Relaxed structures from a DFT study of an O vacancy near the interface of Al2O3 on In0.5Ga0.5As(110)

They can include metastable forms and reference structures, such as a clean host or a free molecule. Learned potentials proposed many of the starting structures, and made any amorphous part.

A reaction's end (Al60As54Ga30H6In24O89, charge +2), relaxed in r2SCAN:
263
Lattice="11.849 0 0 0 12.4576 0 0.4713 -0.3127 30.4117" pbc="T T T"
As 1.657 4.161 0.106
As 1.615 8.271 0.154
As 7.332 8.271 0.164
As 1.64 0.034 0.286
As 7.794 4.153 0.417
Ga 3.086 6.236 0.457
Ga 9.039 1.91 0.65
Ga 8.866 6.463 0.661
Ga 8.909 10.028 0.73
Ga 2.778 2.147 0.843
Ga 2.728 10.336 0.773
As 7.703 12.289 0.789
H 8.517 12.303 2.068
In 0.209 4.165 2.313
In 6.033 8.247 2.447
In 0.26 8.255 2.406
In 6.1 4.206 2.479
As 10.426 6.232 2.542
In 0.15 12.397 2.46
As 10.474 2.068 2.61
As 4.45 2.156 2.615
As 4.415 6.201 2.558
As 4.385 10.296 2.58
As 10.436 10.276 2.626
In 5.827 -0.025 2.678
As 1.679 4.162 4.54
As 1.715 -0.016 4.592
As 7.596 -0.012 4.646
Ga 8.989 2.064 4.622
As 7.656 4.152 4.596
Ga 3.107 6.197 4.631
Ga 9.025 6.231 4.612
As 1.728 8.261 4.591
As 7.625 8.286 4.558
Ga 8.983 10.359 4.638
Ga 3.045 2.098 4.668
Ga 3.051 10.351 4.658
In 11.95 4.149 6.63
In 11.949 8.297 6.637
In 0.112 0.001 6.662
In 6.032 0.005 6.741
As 4.434 2.082 6.727
As 10.358 2.068 6.691
In 6.051 4.148 6.676
As 4.448 6.213 6.703
As 10.359 6.223 6.7
In 6.045 8.287 6.651
As 4.454 10.371 6.69
As 10.361 10.383 6.691
As 1.691 4.162 8.738
Ga 3.058 6.235 8.736
As 1.696 8.312 8.728
As 7.648 8.307 8.743
Ga 3.066 10.383 8.721
Ga 8.997 10.392 8.745
As 1.705 0.006 8.758
As 7.641 0.012 8.809
Ga 3.055 2.093 8.78
Ga 9.004 2.084 8.761
As 7.64 4.152 8.776
Ga 9.002 6.231 8.77
In 11.963 0.017 10.836
As 10.364 2.097 10.844
In 6.037 4.163 10.845
In 11.973 4.158 10.832
As 4.442 6.237 10.794
In 6.045 8.301 10.804
In 11.963 8.323 10.81
As 4.466 10.387 10.757
As 10.354 10.398 10.821
In 6.024 0.029 10.865
As 4.427 2.092 10.868
As 10.376 6.235 10.861
Ga 3.087 6.244 12.831
Ga 3.147 10.398 12.806
Ga 8.909 10.427 12.812
As 1.743 -0.019 12.922
Ga 8.977 2.116 12.886
As 1.755 4.16 12.911
Ga 9.005 6.25 12.918
As 1.745 8.337 12.877
As 7.615 8.297 12.922
As 7.598 0.072 12.971
Ga 3.099 2.074 12.951
As 7.606 4.197 12.971
As 4.628 10.482 14.787
In 11.853 -0.019 14.871
As 10.453 2.138 14.895
In 11.95 8.405 14.907
As 10.255 10.375 14.878
In 5.984 4.184 15.05
In 12.053 4.176 14.994
As 4.325 6.238 14.973
As 10.45 6.253 14.988
In 5.978 8.262 14.973
As 4.455 2.085 15.095
In 6.239 0.102 15.238
Ga 2.608 6.46 16.738
Ga 8.598 10.392 16.667
Ga 3.183 10.489 16.694
Ga 2.837 2.133 16.949
As 7.88 3.963 16.943
As 1.647 -0.022 16.953
Ga 9.057 6.104 16.996
As 1.537 8.647 17.047
Ga 9.51 1.973 17.142
As 7.532 8.125 17.149
As 1.457 4.281 17.316
As 7.793 0.114 17.45
H 4.138 10.654 17.956
H 7.159 4.043 18.266
O 10.773 2.713 18.448
O 3.571 6.608 18.365
H 10.325 9.792 18.438
H 0.875 9.759 18.579
O 3.566 1.528 18.865
O 9.988 5.498 18.871
O 10.585 0.304 19.077
Al 11.311 4.34 19.1
Al 2.355 0.285 19.212
O 5.062 4.067 19.183
Al 10.941 11.163 19.253
Al 3.849 5.261 19.437
O 0.715 10.456 19.387
Al 3.871 7.808 19.615
Al 7.017 8.433 19.618
O 5.129 9.03 19.565
O 8.103 9.839 19.693
O 8.706 7.581 19.863
Al 9.714 8.982 19.885
Al 11.181 1.697 19.95
Al 4.097 2.705 20.048
O 6.271 11.534 20.071
O 2.824 4.058 20.237
O 3.125 11.283 20.217
O 1.169 1.184 20.273
Al 9.02 5.961 20.279
Al 4.83 10.614 20.325
O 2.304 8.282 20.401
O 5.975 2.28 20.479
Al 6.29 3.991 20.472
O 0.724 5.612 20.454
O 4.568 6.484 20.539
O 7.375 5.356 20.599
Al 1.934 10.014 20.585
O 10.946 3.502 20.727
O 11.237 8.377 20.743
Al 6.319 0.647 20.8
O 10.132 10.617 20.793
Al 8.026 11.158 20.787
Al 0.789 7.283 20.965
O 8.057 0.472 21.112
O 6.677 7.95 21.392
Al 1.7 4.536 21.522
O 10.692 1.1 21.692
O 3.551 2.102 21.684
Al 5.956 6.301 21.653
Al 1.87 1.689 21.826
O 9.857 5.857 21.881
O 5.446 4.478 21.953
O 5.203 0.348 22.069
Al 11.184 9.849 22.059
O 4.924 10.155 22.086
Al 9.033 1.348 22.244
O 1.18 9.962 22.157
Al 10.246 4.12 22.255
O 7.74 10.441 22.405
O 1.139 3.117 22.51
O 8.762 3.08 22.608
Al 6.411 9.234 22.573
O 2.634 5.385 22.745
O 0.574 7.029 22.758
O 1.412 0.418 22.992
Al 4.814 1.921 23.031
Al 10.63 7.067 23.045
Al 11.461 0.349 23.099
O 5.198 6.572 23.207
O 10.398 8.796 23.229
O 11.016 11.166 23.324
Al 4.723 11.561 23.262
Al 4.341 4.991 23.391
O 8.949 0.377 23.719
O 11.162 4.33 23.738
O 2.877 8.135 23.838
Al 1.956 9.62 23.761
O 6.448 1.898 23.882
Al 1.966 6.558 23.959
Al 7.944 11.343 23.989
Al 7.587 3.239 24.118
O 4.27 3.366 24.071
O 4.074 0.676 24.169
O 6.097 8.724 24.203
O 3.198 10.841 24.169
O 6.239 11.632 24.176
Al 0.472 2.939 24.34
O 11.178 1.505 24.386
Al 4.51 7.62 24.441
Al 2.332 0.514 24.531
O 6.903 4.699 24.637
O 10.107 6.626 24.649
Al 10.687 9.975 24.645
O 3.591 5.986 24.938
O 0.669 9.624 24.927
O 2.063 2.194 24.968
O 8.841 10.208 24.976
Al 9.495 1.225 25.25
Al 5.975 0.578 25.312
Al 11.23 5.271 25.306
O 8.814 2.867 25.353
O 0.897 6.344 25.42
Al 3.687 2.757 25.616
O 12.084 3.779 25.902
Al 6.54 8.474 25.922
O 7.717 0.389 25.955
Al 3.324 11.002 26.026
O 2.034 -0.248 26.075
O 7.508 6.972 26.06
Al 9.259 6.976 26.184
O 4.809 8.137 26.159
O 5.019 1.767 26.348
Al 6.838 5.269 26.271
O 4.949 11.447 26.302
O 10.756 10.282 26.398
Al 3.765 5.569 26.679
O 2.974 3.948 26.768
O 10.183 5.594 26.793
O 2.51 9.668 26.838
Al 0.641 9.912 26.8
Al 8.965 10.054 26.817
O 10.072 1.367 26.898
O 7.121 9.782 26.946
O 5.365 5.375 27.072
Al 8.98 3.023 27.162
Al 1.166 6.783 27.171
Al 1.311 3.63 27.323
O 9.435 8.324 27.3
O 7.73 4.286 27.47
O 2.886 6.924 27.455
O 12.131 8.242 27.596
Al 3.72 8.529 27.555
Al 7.925 0.31 27.735
Al 5.755 10.712 27.714
Al 1.753 0.267 27.896
O 0.94 1.923 27.851
O 0.72 5.243 27.977
O 0.486 11.405 27.989
O 9.064 11.428 27.997
Al 4.966 1.187 28.104
O 3.415 0.485 28.222
O 6.284 -0.145 28.306
Al 11.078 1.808 28.26
O 8.01 1.969 28.257
O 10.396 3.459 28.332
Al 10.838 5.166 28.389
O 4.712 9.579 28.496
Al 10.651 8.218 28.643
Al 6.93 3.31 28.846
Al 10.71 11.443 28.81
O 5.407 2.56 29.039
O 10.495 6.574 29.374
O 10.683 0.668 29.52
O 10.567 9.777 29.506
H 4.634 5.934 29.726

A reaction's end (Al60As54Ga30H6In24O89, charge +2), relaxed in r2SCAN:
263
Lattice="11.849 0 0 0 12.4576 0 0.4713 -0.3127 30.4117" pbc="T T T"
As 1.648 4.15 0.11
As 1.609 8.26 0.157
As 7.331 8.276 0.16
As 1.632 0.021 0.287
As 7.797 4.162 0.429
Ga 3.077 6.224 0.462
Ga 9.04 1.919 0.65
Ga 8.867 6.473 0.663
Ga 8.905 10.037 0.727
Ga 2.765 2.133 0.847
Ga 2.72 10.326 0.777
As 7.702 12.296 0.785
H 8.513 12.31 2.065
In 0.2 4.151 2.315
In 0.252 8.243 2.405
In 6.028 8.232 2.44
In 6.092 4.192 2.478
As 10.42 6.221 2.546
In 0.143 12.381 2.459
As 4.442 2.141 2.614
As 10.469 2.053 2.617
As 4.408 6.186 2.559
As 4.38 10.279 2.581
As 10.427 10.263 2.629
In 5.82 12.417 2.668
As 1.67 4.136 4.541
As 1.707 -0.042 4.591
As 7.583 -0.038 4.641
Ga 8.978 2.037 4.623
As 7.645 4.125 4.595
Ga 3.097 6.172 4.63
Ga 9.013 6.204 4.611
As 1.72 8.237 4.587
As 7.614 8.259 4.556
Ga 8.97 10.333 4.635
Ga 3.035 2.072 4.667
Ga 3.044 10.325 4.658
In 11.935 4.112 6.625
In 6.033 8.249 6.647
In 11.932 8.261 6.622
In 6.018 -0.03 6.734
In 11.946 -0.036 6.651
As 4.419 2.046 6.729
As 10.344 2.031 6.694
In 6.039 4.109 6.671
As 4.437 6.175 6.701
As 10.345 6.186 6.699
As 4.443 10.334 6.691
As 10.345 10.346 6.688
As 1.69 -0.043 8.744
As 1.67 4.115 8.737
Ga 3.041 6.186 8.727
As 1.683 8.264 8.709
As 7.631 8.26 8.742
Ga 3.05 10.336 8.719
Ga 8.98 10.345 8.741
As 7.625 -0.035 8.803
Ga 3.033 2.047 8.778
Ga 8.988 2.037 8.764
As 7.624 4.105 8.772
Ga 8.984 6.184 8.766
In 5.998 -0.023 10.85
In 11.946 -0.04 10.814
In 6.009 4.098 10.829
In 11.95 4.103 10.83
As 4.423 6.179 10.785
In 6.024 8.245 10.8
In 11.944 8.264 10.778
As 4.445 10.329 10.762
As 10.336 10.341 10.816
As 4.398 2.035 10.871
As 10.349 2.037 10.85
As 10.349 6.179 10.861
Ga 3.073 6.172 12.823
Ga 3.12 10.341 12.81
Ga 8.873 10.373 12.797
As 1.729 -0.074 12.894
Ga 8.964 2.045 12.896
As 1.734 4.098 12.911
As 7.577 4.106 12.95
Ga 8.947 6.167 12.9
As 7.586 8.24 12.925
As 1.723 8.267 12.852
As 7.563 0.011 12.957
Ga 3.086 2.018 12.968
In 11.756 8.283 14.734
In 11.849 -0.076 14.836
As 4.575 10.414 14.819
As 10.424 2.061 14.929
As 4.381 6.145 14.933
As 10.211 10.344 14.862
In 12.041 4.087 15
As 10.367 6.115 14.975
In 5.974 8.215 14.998
As 4.415 2.021 15.133
In 6.009 4.073 15.06
In 6.204 0.047 15.223
Ga 2.685 6.283 16.679
As 1.598 8.483 16.686
Ga 8.575 10.36 16.673
Ga 3.1 10.512 16.708
As 1.561 -0.053 16.951
Ga 2.818 2.038 17.033
As 7.884 3.884 16.971
Ga 9.027 6.045 17.029
Ga 9.544 1.887 17.223
As 7.541 8.084 17.169
As 1.454 4.221 17.315
As 7.748 0.07 17.425
H 0.843 8.425 17.998
H 3.942 10.371 18.017
H 7.112 3.965 18.266
O 3.512 6.632 18.36
O 10.788 2.78 18.456
H 10.518 9.924 18.48
O 3.415 1.452 18.898
O 9.98 5.543 18.86
O 10.451 0.421 19.089
Al 11.316 4.4 19.111
O 4.999 4.068 19.157
Al 2.135 0.142 19.312
Al 11.026 11.332 19.338
Al 3.81 5.285 19.447
Al 3.893 7.854 19.581
Al 7.077 8.475 19.628
O 5.188 9.048 19.573
O 8.152 9.897 19.646
O 0.846 11.123 19.733
O 8.788 7.657 19.892
Al 9.781 9.08 19.857
Al 11.148 1.785 19.981
Al 4.036 2.676 20.014
O 6.312 11.541 20.096
O 2.789 4.074 20.243
O 1.106 1.331 20.285
Al 9.018 6.013 20.281
O 2.308 8.368 20.316
O 3.237 11.285 20.267
O 5.942 2.284 20.427
Al 6.259 4.005 20.424
O 0.733 5.685 20.439
Al 4.886 10.612 20.386
O 7.365 5.382 20.538
O 4.563 6.517 20.515
Al 1.945 10.103 20.6
O 10.921 3.581 20.742
O 11.338 8.517 20.677
Al 6.323 0.664 20.8
O 10.127 10.696 20.816
Al 8.086 11.195 20.787
Al 0.829 7.363 20.956
O 8.059 0.516 21.128
O 6.723 7.962 21.388
Al 1.685 4.595 21.527
Al 5.962 6.324 21.622
O 10.675 1.167 21.714
O 3.546 2.123 21.686
Al 1.852 1.763 21.824
O 5.461 4.507 21.928
O 9.848 5.915 21.892
Al 11.241 9.919 22.047
O 5.22 0.369 22.081
O 4.981 10.152 22.132
O 1.234 9.933 22.197
Al 9.017 1.395 22.268
Al 10.223 4.175 22.276
O 7.777 10.46 22.402
O 1.133 3.186 22.534
O 8.747 3.129 22.628
Al 6.469 9.236 22.588
O 2.654 5.427 22.737
O 0.591 7.059 22.745
O 1.414 0.475 22.984
Al 4.814 1.938 23.026
Al 11.464 0.402 23.104
Al 10.65 7.111 23.055
O 5.21 6.602 23.18
O 10.435 8.843 23.194
O 11.06 11.21 23.333
Al 4.749 11.577 23.276
Al 4.363 5.016 23.38
O 8.962 0.406 23.732
O 11.145 4.377 23.755
Al 1.988 9.633 23.786
O 6.455 1.927 23.886
O 2.91 8.151 23.856
Al 1.991 6.587 23.96
Al 7.969 11.362 23.981
Al 7.578 3.277 24.137
O 4.279 3.391 24.058
O 4.084 0.701 24.175
O 6.156 8.72 24.214
O 3.225 10.862 24.181
O 6.267 11.659 24.189
Al 0.474 2.981 24.347
O 11.181 1.55 24.399
Al 4.547 7.636 24.439
Al 2.339 0.551 24.521
Al 10.716 10.003 24.636
O 6.881 4.73 24.662
O 10.134 6.691 24.666
O 3.63 6.001 24.936
O 0.691 9.635 24.941
O 2.071 2.23 24.97
O 8.867 10.231 24.972
Al 5.997 0.612 25.315
Al 9.497 1.26 25.263
Al 11.245 5.315 25.316
O 8.812 2.903 25.366
O 0.922 6.376 25.42
Al 3.7 2.785 25.608
O 12.1 3.821 25.907
Al 6.567 8.498 25.938
O 7.734 0.432 25.971
Al 3.341 11.042 26.03
O 2.043 -0.214 26.067
O 7.53 6.995 26.086
Al 9.278 7.014 26.202
O 4.832 8.168 26.156
O 5.03 1.797 26.35
Al 6.848 5.301 26.299
O 4.967 11.481 26.311
O 10.775 10.314 26.393
Al 3.788 5.597 26.683
O 2.994 3.977 26.767
O 10.2 5.628 26.801
O 2.53 9.708 26.846
Al 0.657 9.94 26.802
Al 8.99 10.089 26.815
O 10.085 1.41 26.907
O 7.145 9.815 26.95
O 5.381 5.422 27.112
Al 8.992 3.052 27.177
Al 1.187 6.816 27.173
Al 1.33 3.662 27.322
O 9.455 8.362 27.314
O 2.906 6.958 27.45
O 7.741 4.313 27.488
Al 3.742 8.561 27.547
O 12.149 8.272 27.602
Al 7.938 0.339 27.748
Al 5.774 10.739 27.717
O 0.952 1.955 27.849
Al 1.761 0.299 27.879
O 0.742 5.276 27.98
O 0.497 11.437 27.988
O 9.084 11.46 27.999
Al 4.973 1.21 28.104
O 3.421 0.508 28.226
O 6.297 -0.118 28.316
Al 11.092 1.843 28.27
O 8.025 1.996 28.275
O 10.41 3.494 28.346
Al 10.86 5.198 28.395
O 4.736 9.6 28.498
Al 10.672 8.247 28.654
Al 10.726 11.473 28.819
Al 6.937 3.333 28.856
O 5.414 2.582 29.041
O 10.509 6.602 29.382
O 10.694 0.7 29.528
O 10.58 9.806 29.516
H 4.627 5.923 29.734

A reaction's end (Al60As54Ga30H6In24O89, charge +2), relaxed in r2SCAN:
263
Lattice="11.849 0 0 0 12.4576 0 0.4713 -0.3127 30.4117" pbc="T T T"
As 1.66 4.152 0.123
As 1.635 8.249 0.174
As 7.343 8.281 0.18
As 1.637 0.002 0.291
As 7.804 4.156 0.418
Ga 3.102 6.206 0.475
Ga 9.061 1.914 0.637
Ga 8.88 6.47 0.652
Ga 8.927 10.039 0.73
Ga 2.778 2.121 0.831
Ga 2.74 10.32 0.783
As 7.722 12.294 0.798
H 8.542 12.312 2.073
In 0.229 4.151 2.33
In 0.282 8.238 2.417
In 6.125 4.186 2.485
As 10.44 6.223 2.544
In 6.061 8.233 2.465
In 0.179 12.376 2.474
As 4.462 2.141 2.611
As 10.494 2.052 2.618
As 4.437 6.189 2.577
As 4.408 10.284 2.591
As 10.452 10.264 2.64
In 5.852 12.42 2.688
As 1.741 -0.037 4.609
Ga 9.023 2.037 4.638
As 1.704 4.14 4.557
As 7.679 4.128 4.607
Ga 9.057 6.201 4.622
As 1.751 8.242 4.606
As 7.653 8.262 4.579
As 7.623 -0.035 4.66
Ga 3.078 2.072 4.677
Ga 3.137 6.17 4.652
Ga 3.083 10.324 4.671
Ga 9.017 10.33 4.662
In 0.151 -0.033 6.683
As 10.39 2.041 6.716
As 4.467 2.055 6.74
In 0.141 4.115 6.657
In 6.092 4.114 6.7
As 4.482 6.186 6.723
As 10.39 6.196 6.714
In 0.14 8.264 6.663
In 6.089 8.252 6.682
As 4.49 10.342 6.702
As 10.392 10.355 6.722
In 6.07 -0.026 6.763
As 1.738 8.265 8.749
Ga 3.113 10.328 8.743
As 1.75 -0.038 8.766
As 7.688 -0.033 8.822
Ga 3.107 2.043 8.814
Ga 9.053 2.036 8.811
As 1.732 4.114 8.76
As 7.677 4.11 8.8
Ga 3.108 6.179 8.77
Ga 9.052 6.176 8.802
As 7.688 8.26 8.772
Ga 9.047 10.337 8.8
As 4.49 6.181 10.822
In 12.015 8.258 10.846
As 4.52 10.337 10.765
In 0.17 -0.047 10.856
In 6.077 -0.02 10.894
As 4.474 2.049 10.901
As 10.422 2.041 10.89
In 0.184 4.103 10.878
In 6.103 4.102 10.898
As 10.421 6.179 10.884
In 6.099 8.24 10.851
As 10.403 10.342 10.871
Ga 3.201 10.309 12.827
As 1.812 -0.084 12.904
Ga 3.172 6.156 12.893
As 7.669 8.22 12.949
As 1.804 8.253 12.888
Ga 8.971 10.323 12.907
As 7.674 -0.008 12.968
Ga 3.163 2.006 13.017
Ga 9.047 2.042 12.978
As 1.802 4.088 12.954
As 7.668 4.123 13.016
Ga 9.075 6.175 12.974
As 4.672 10.385 14.788
In 11.923 -0.144 14.854
As 10.306 10.295 14.948
As 10.511 2.015 14.998
In 12.07 4.105 15.044
As 4.461 6.185 14.99
As 10.483 6.195 15.034
In 12.04 8.341 14.956
In 6.068 4.079 15.126
In 6.11 8.221 15.066
In 6.245 -0.003 15.211
As 4.491 2.019 15.159
Ga 2.681 6.467 16.682
Ga 3.21 10.475 16.703
As 1.671 -0.039 16.891
Ga 2.824 2.093 17.034
As 7.96 3.756 17.007
Ga 9.031 5.954 17.036
As 1.615 8.633 17.08
As 7.992 -0.108 17.189
As 7.663 8.04 17.205
Ga 9.21 10.159 17.196
As 1.516 4.317 17.308
Ga 9.726 1.761 17.392
H 4.218 10.685 17.907
H 11.312 7.899 18.005
H 10.74 7.448 18.208
H 7.182 3.928 18.296
O 3.59 6.623 18.342
O 10.926 2.844 18.487
O 3.384 1.464 18.898
O 9.922 5.487 18.91
O 10.456 0.528 18.989
Al 10.904 11.336 19.108
O 4.96 4.063 19.154
Al 11.356 4.471 19.179
Al 2.087 0.138 19.27
Al 3.77 5.277 19.432
O 5.128 9.021 19.538
Al 3.829 7.838 19.592
Al 7 8.421 19.624
Al 9.704 9.083 19.709
O 8.007 9.865 19.655
O 0.719 11.161 19.651
O 8.733 7.655 19.938
Al 11.184 1.827 20.003
Al 4.001 2.681 20.009
O 6.243 11.596 19.996
O 2.738 4.076 20.241
O 3.143 11.252 20.182
O 1.101 1.329 20.29
Al 8.952 6.011 20.293
O 2.246 8.341 20.333
Al 4.825 10.626 20.266
O 5.92 2.289 20.41
Al 6.213 4.005 20.421
O 0.655 5.674 20.404
Al 1.815 10.089 20.478
O 7.3 5.387 20.553
O 4.471 6.499 20.557
O 11.275 8.558 20.615
O 10.031 10.735 20.689
Al 6.284 0.67 20.777
O 10.924 3.586 20.785
Al 8.054 11.185 20.752
Al 0.749 7.378 20.903
O 8.024 0.511 21.086
O 6.638 7.943 21.384
Al 1.626 4.59 21.517
Al 5.894 6.311 21.629
O 10.641 1.155 21.678
O 3.528 2.142 21.688
Al 1.845 1.762 21.823
O 5.399 4.485 21.93
O 9.789 5.91 21.897
Al 11.146 9.952 21.942
O 4.944 10.194 22.047
O 5.2 0.396 22.072
O 1.152 9.973 22.116
Al 8.983 1.385 22.231
Al 10.171 4.18 22.279
O 7.721 10.474 22.372
O 1.112 3.175 22.541
Al 6.402 9.256 22.535
O 8.709 3.117 22.611
O 2.584 5.43 22.725
O 0.525 7.064 22.699
O 1.39 0.476 22.977
Al 4.791 1.959 23.02
Al 10.587 7.137 23.019
Al 11.441 0.405 23.065
O 10.38 8.868 23.132
O 5.169 6.576 23.2
Al 4.715 11.584 23.224
O 10.982 11.225 23.262
Al 4.285 5.016 23.363
O 8.902 0.416 23.708
O 11.104 4.378 23.745
Al 1.928 9.657 23.686
O 2.849 8.169 23.805
O 6.415 1.938 23.894
Al 1.924 6.611 23.925
Al 7.917 11.365 23.945
Al 7.554 3.275 24.121
O 4.239 3.403 24.067
O 3.187 10.863 24.123
O 4.055 0.712 24.164
O 6.078 8.746 24.168
O 6.216 11.658 24.174
Al 0.434 2.981 24.33
O 11.145 1.543 24.371
Al 4.481 7.649 24.407
Al 2.314 0.562 24.506
O 6.896 4.741 24.649
O 10.097 6.719 24.642
Al 10.674 10.017 24.572
O 3.548 6.024 24.92
O 0.656 9.671 24.88
O 8.82 10.236 24.938
O 2.031 2.23 24.982
Al 9.463 1.253 25.236
Al 5.95 0.617 25.292
Al 11.199 5.331 25.287
O 8.785 2.897 25.352
O 0.868 6.396 25.398
Al 3.664 2.788 25.609
O 12.055 3.833 25.886
Al 6.517 8.516 25.886
O 2.025 -0.223 26.043
O 7.687 0.432 25.959
Al 3.303 11.008 25.961
O 7.486 7.017 26.061
O 4.783 8.181 26.125
Al 9.235 7.035 26.171
Al 6.819 5.311 26.278
O 10.737 10.32 26.343
O 4.907 11.478 26.302
O 4.991 1.797 26.35
Al 3.745 5.61 26.653
Al 0.618 9.948 26.748
O 2.959 3.987 26.761
O 10.154 5.645 26.775
O 2.485 9.699 26.809
Al 8.95 10.098 26.775
O 10.052 1.399 26.885
O 7.1 9.822 26.916
O 5.341 5.431 27.071
Al 1.148 6.822 27.148
Al 8.951 3.047 27.154
Al 1.291 3.669 27.284
O 9.416 8.376 27.296
O 2.866 6.961 27.445
O 7.699 4.309 27.479
Al 3.701 8.565 27.52
O 12.115 8.283 27.58
Al 7.894 0.332 27.729
Al 5.726 10.736 27.694
Al 1.731 0.31 27.821
O 0.917 1.966 27.828
O 0.705 5.279 27.962
O 0.463 11.453 27.955
O 9.051 11.457 27.981
Al 4.936 1.212 28.098
O 3.367 0.553 28.244
Al 11.057 1.848 28.24
O 6.254 -0.125 28.306
O 7.999 1.988 28.267
O 10.373 3.498 28.318
Al 10.819 5.204 28.36
O 4.694 9.594 28.485
Al 10.637 8.257 28.624
Al 6.915 3.323 28.849
Al 10.696 11.478 28.79
O 5.394 2.571 29.052
O 10.485 6.608 29.361
O 10.673 0.708 29.512
O 10.566 9.813 29.503
H 4.657 5.914 29.753
